DFT results

gaseous (tert-butyl)tris(dimethylamido)tin (Sn(tBu)(NMe2)3), Sn atom (bonded to 3 N and C), isolated gas-phase molecule
functional: HSE06 ΔSCF on r2SCAN+rVV10 geometries
core-level Sn 3d5/2 binding-energy shift (relative to Sn bonded to 4 C in gaseous SnMe4): 0.03 eV

amorphous HfO2 with 6.7 OH per nm², Sn atom (in C8H25N4Sn; bonded to 4 N, and to 2 O of the surface) of reacted Sn(NMe2)4 (turned into C8H25N4Sn (with H from the slab, on Hf and O)), coverage 0.84 per nm²
functional: r2SCAN ΔSCF on r2SCAN+rVV10 geometries
remark: not checked against measurements; one small patch, and a learned potential made the glass; other products may be lower
core-level Sn 3d5/2 binding-energy shift (relative to Sn bonded to 4 N in gaseous Sn(NMe2)4): -0.34 eV
initial-state part of the Sn 3d5/2 shift (relative to Sn bonded to 4 N in gaseous Sn(NMe2)4): 0.55 eV
final-state (screening) part of the Sn 3d5/2 shift (relative to Sn bonded to 4 N in gaseous Sn(NMe2)4): -0.89 eV

β-Si3N4(0001) with 6.0 NH2 and 6.0 NH per nm², Sn atom (bonded to 4 Cl, and to N of the surface) of intact adsorbed SnCl4, coverage 0.67 per nm²
functional: PBEsol ΔSCF on r2SCAN+rVV10 geometries
remark: not checked against measurements; less sure, as electrons probably drifted into a level that the hole pulls down
ΔBE(Sn 3d5/2) vs. gas-phase SnCl4 (reference Sn bonded to 4 Cl): -3.23 eV

(101) surface of α-cristobalite SiO2 with a single-silanol density of 4.9 nm⁻², Sn atom (in C4H13N2Sn; bonded to H and 2 N, and to O of the surface) of the adsorbed product of the step O-Sn(NMe2)3* → O-SnH(NMe2)2* + MeN=CH2 (earlier: Sn(NMe2)4 binds at O-H and loses NMe2 as HNMe2), areal coverage of 0.61 per square nanometer
functional: HSE06 ΔSCF on r2SCAN+rVV10 geometries
remark: not checked against measurements; the product may have lower forms
core-level Sn 3d5/2 binding-energy shift (relative to Sn bonded to 4 N in gaseous Sn(NMe2)4): 1.64 eV

hydroxylated alpha-phase Al2O3 (0001) with 15.3 × 10¹⁴ bridging OH groups per cm², Sn atom (in F3Sn; bonded to 3 F, and to 2 O of the surface) of reacted SnF4 (split into F3HOSn (with OH from the slab, on O) and F (on Al)), areal coverage of 0.73 per square nanometer
functional: PBEsol ΔSCF on r2SCAN+rVV10 geometries
remark: not checked against measurements; other products may be lower; less sure, as electrons probably drifted into a level that the hole pulls down
ΔBE(Sn 3d5/2) vs. gas-phase SnF4 (reference Sn bonded to 4 F): -4.00 eV

gaseous tin tetraiodide (SnI4), Sn atom (bonded to 4 I), isolated gas-phase molecule
functional: PBEsol ΔSCF on r2SCAN+rVV10 geometries
core-level Sn 3d5/2 binding-energy shift (relative to Sn bonded to 4 C in gaseous SnMe4): 2.46 eV

amorphous InGaZnO4 with 6.9 OH per nm², Sn atom (bonded to 4 N, and to O of the surface) of intact adsorbed Sn(NMe2)4, coverage 0.86 per nm²
functional: r2SCAN ΔSCF on r2SCAN+rVV10 geometries
remark: not checked against measurements; one small patch, and a learned potential made the glass; the surface is metastable, as it has a lower form; at best metastable, as a reacted form is lower
core-level Sn 3d5/2 binding-energy shift (relative to Sn bonded to 4 N in gaseous Sn(NMe2)4): 0.36 eV
initial-state part of the Sn 3d5/2 shift (relative to Sn bonded to 4 N in gaseous Sn(NMe2)4): 1.33 eV
final-state (screening) part of the Sn 3d5/2 shift (relative to Sn bonded to 4 N in gaseous Sn(NMe2)4): -0.97 eV

(2×1)-reconstructed Si(100) surface with each dimer atom capped by one H, Sn atom (in C6H18N3Sn; bonded to 3 N, and to Si of the surface) of the adsorbed product of the step Si-H* + Sn(NMe2)4 → Si-Sn(NMe2)3* + HNMe2, areal coverage of 0.85 per square nanometer
functional: HSE06 ΔSCF on r2SCAN+rVV10 geometries
remark: not checked against measurements; the product may have lower forms
core-level Sn 3d5/2 binding-energy shift (relative to Sn bonded to 4 N in gaseous Sn(NMe2)4): -1.35 eV